{"compound": "AsIn4N2Sb", "space_group": "Pmm2", "system": "Sb_As^0 center, 32-atom supercell", "method": "DFT (LDA)", "density of electronic states g(E) within roughly 0.4 eV on either side of the Fermi level [states/eV per atom]": 0.298}
{"compound": "C3Nb2VW", "space_group": "R3m", "system": "v_C^0 center (site 3 of 3), relative to the pure elements, supercell of 28 atoms", "method": "SevenNet-0 (machine-learned potential)", "ΔEf [eV]": 1.52}
{"compound": "Sc4RuRh2Sn", "space_group": "R-3m", "system": "Bi substituting for Sn, 1 in 4", "method": "r2SCAN+SOC", "density of electronic states g(E) within roughly 0.4 eV on either side of the Fermi level [states/eV per atom]": 0.460}
{"compound": "Ga2Sr2Zn", "space_group": "C2/m", "method": "DFT-PBEsol", "atomic volume [A^3/atom]": 25.4}
{"compound": "tetragonal BaO2", "system": "Si_O center, 1 of 16 replaced", "method": "optB88-vdW", "remark": "doubtful: it includes the strain energy of another functional's geometry", "substitution energy E_sub [eV]": 4.48}
{"compound": "ordered Hf2NiAs0.25P0.75", "space_group": "Cm", "method": "MACE-MPA-0 (machine-learned potential)", "polycrystalline transverse sound velocity [km/s]": 2.580, "Debye temperature ΘD from the average sound velocity [K]": 337.1}
{"compound": "Al5As5InSb", "space_group": "Pm", "system": "Si_As center (site 2 of 5), 1 of 20 replaced", "method": "MACE-MPA-0 (machine-learned potential)", "substitution energy E_sub [eV]": 1.38}
{"compound": "Y4Sb3Bi", "space_group": "Pm-3m", "system": "neutral Sb-on-Bi antisite, 32-atom cell, from the pure elements", "method": "DFT-PBEsol", "ΔEf [eV]": -0.53}